Computed values

YCoC2 in Amm2 | r2SCAN (remark: metallic, and in good metals electrons carry most of the heat) | electronic part of the thermal conductivity at 300 K derived from the electrical resistivity via the W–F law: 13 W/(m K) | ratio of bulk modulus to shear modulus: 1.74 | longitudinal wave velocity: 7.26 km s⁻¹ | S-wave velocity V_S: 4.14 km s⁻¹ | average speed of sound: 4.60 km s⁻¹ | Θ_D: 600 K | theoretical minimum κ_L: 1.7 W/(m K)